{"compound": "hexagonal La2O3", "space_group": "P-3m1", "system": "O(i) center, charge +1, spin 1/2, about Ci symmetry, nucleus: La with 7 O at 2.28 to 2.73 Å, 2.55 Å from the atom with the most spin, mean of 2 alike", "method": "DD-PBE0 on HSE06 geometries", "remark": "this charge is never the stable one; the isotropic part lacks core polarization", "¹³⁹La isotropic hyperfine coupling constant [MHz]": 16.4, "anisotropic ¹³⁹La hyperfine coupling constant b (A∥ = a + 2b) [MHz]": 21.0}